First-principles data

When P2Pd (space group C2/c, no. 15) is calculated with r2SCAN, the volume is 16.9 Å³ per atom. When SnICl (space group P63mc) is calculated with r2SCAN+rVV10, the magnetic moment is 0.00 μB per atom. When Mg3Co2O6 (space group C2/m) (no spin) is calculated with r2SCAN, the formation energy is -2.20 eV per atom. When CuSiZr (space group P4/nmm, no. 129) is calculated with r2SCAN, the phonon-limited resistivity at 300 K is 11.9 μΩ cm.